r2SCAN+rVV10 gives C₇H₁₀I₂N₂OSe (P-1) a mean Bader basin volume (C) of 8.6 Å³, a mean Bader basin volume (H) of 6.0 Å³, a mean Bader basin volume (O) of 20.0 Å³, a mean Bader basin volume (N) of 13.1 Å³, a mean Bader basin volume (Se) of 34.6 Å³ and a mean Bader basin volume (I) of 47.1 Å³. r²SCAN predicts that orthorhombic MoRuP has a quadrupole coupling size (Ru) of 14.5 MHz, a highest NQR line (Ru) of 3.90 MHz, a field gradient Vzz (P) of -1.38 ×10²¹ V/m² and a field gradient's asymmetry (P) of 0.87.